DFT results

| Crystal | Symmetry | Functional | Magnetic moment per atom [μ_B/atom] |
|---|---|---|---|
| Ge2ICl3 | Pm | r²SCAN+rVV10 | 0.00 |
| Cs₂Ca₂W₃O₁₂ | P2₁3, #198 | DFT-r2SCAN | 0.00 |